Computed values

PBEsol run on RbLiZnF₆ [P312, trigonal] finished: bulk modulus = 27 GPa
HSE06+D3(BJ) run on TiS₂ [P6₃mc, hexagonal] finished: calculated smallest direct gap = 1.054 eV
MACE-MPA-0 (machine-learned potential) run on CdB2ZrS3O3 [P1] finished: lowest optical phonon at the zone centre (negative if imaginary) = 67.70 cm⁻¹
r2SCAN+D4 run on NH4Cl [P-43m] finished: volume = 9.2 Å³/atom
r2SCAN run on InAl₂N₃ [P3m1, trigonal] finished: lowest optical phonon at the zone centre (negative if imaginary) = 62.57 cm⁻¹
MACE-MPA-0+D3(BJ) (machine-learned potential) run on Ga₄SeS₃ [Cm, monoclinic] finished: bulk modulus = 37 GPa
PBEsol run on Y₃Rh₂Ag [P4/mmm, tetragonal] finished: resistivity times mean free path, ρλ (in the basal plane) = 11.71 10⁻¹⁶ Ω m², resistivity times mean free path, ρλ (along c) = 15.76 10⁻¹⁶ Ω m², Poisson's ratio (Hill average) = 0.372, longitudinal speed of sound in a polycrystal = 4.135 km/s, transverse speed of sound in a polycrystal = 1.864 km/s, elastic Debye temperature = 228.3 K
HSE06 run on K6H4IBr [C2/m] finished: volume = 29.1 Å³/atom
r2SCAN run on Pb₅S₄Se [R3m, rhombohedral] finished: hole mass (harmonic mean over directions) = 0.956 m_e
TM run on HfAuGa [F4̄3m, cubic] finished: volume = 19.7 Å³/atom
RS-DDH run on Rb₂SiCl₆ [Fm3̄m, cubic] finished: calculated smallest direct gap = 6.389 eV
PBEsol run on K₂ScF₅ [P4/mmm, tetragonal] finished: mean electron effective mass = 0.61 m_e